First-principles data

Calculations on Zn3Au3GaSb (R3m) with MACE-MPA-0 (machine-learned potential) yield a lowest Γ-point phonon frequency excluding acoustic modes (imaginary reported as negative) of 12.53 cm^-1. With PBEsol, we obtain for GaLiP2Sr (I-4m2) a lowest Γ-point phonon frequency excluding acoustic modes (imaginary reported as negative) of 82.98 cm^-1. With optB88-vdW, we obtain for HfTe2 (P-3m1) (-4.5% uniaxial strain along [1-100], other dimensions held) a lowest Γ-point phonon frequency excluding acoustic modes (imaginary reported as negative) of 81.37 cm^-1. With LDA, we obtain for Al4AsSb3 (P-43m) a lowest Γ-point phonon frequency excluding acoustic modes (imaginary reported as negative) of 69.15 cm^-1. Calculations on AlAsPSb (P3m1) with LDA yield a lowest Γ-point phonon frequency excluding acoustic modes (imaginary reported as negative) of 36.80 cm^-1. With MACE-MPA-0 (machine-learned potential), we obtain for Fe5Co2Pd2Ni (Amm2) a lowest Γ-point phonon frequency excluding acoustic modes (imaginary reported as negative) of -42.70 cm^-1. With PET-OMat-S (machine-learned potential), we obtain for AsGaInP (R3m) (-1% biaxial strain in the (0001) plane) a lowest Γ-point phonon frequency excluding acoustic modes (imaginary reported as negative) of 53.02 cm^-1. With PBEsol, we obtain for Ba2InNbO6 (P4/mmm) a lowest Γ-point phonon frequency excluding acoustic modes (imaginary reported as negative) of -203.4 cm^-1. With PBE+D3(BJ), we obtain for AsHfI (P3m1) (-1% biaxial strain in the (0001) plane) a lowest Γ-point phonon frequency excluding acoustic modes (imaginary reported as negative) of 77.56 cm^-1 and a mean electronic dielectric constant ε∞ of 12.68. Calculations on InGaAlSb3 (P3m1) with SevenNet-0 (machine-learned potential) yield a lowest Γ-point phonon frequency excluding acoustic modes (imaginary reported as negative) of 36.35 cm^-1. Calculations on HgSe2Zn (R-3m) with PET-MAD-S 1.6 (machine-learned potential) yield a lowest Γ-point phonon frequency excluding acoustic modes (imaginary reported as negative) of -74.49 cm^-1. Calculations on wurtzite AsGa (+1.2% biaxial strain in the (0001) plane) with PET-OMat-S+D3(BJ) (machine-learned potential) yield a lowest Γ-point phonon frequency excluding acoustic modes (imaginary reported as negative) of 49.94 cm^-1. With SevenNet-l3i5 (machine-learned potential), we obtain for wurtzite ZnO (P63mc) (-2% uniaxial strain along [1-100]) a lowest Γ-point phonon frequency excluding acoustic modes (imaginary reported as negative) of 88.92 cm^-1. Calculations on Ga2S2Te (I41md) with PET-OMat-S+D3(BJ) (machine-learned potential) yield a lowest Γ-point phonon frequency excluding acoustic modes (imaginary reported as negative) of 53.58 cm^-1. Calculations on Mn2TlV (Fm-3m) with PBEsol (remark: doubtful) yield a lowest Γ-point phonon frequency excluding acoustic modes (imaginary reported as negative) of 157.5 cm^-1. Calculations on GaInSe2 (P-3m1) with PBE+D3(BJ) yield a lowest Γ-point phonon frequency excluding acoustic modes (imaginary reported as negative) of 17.81 cm^-1.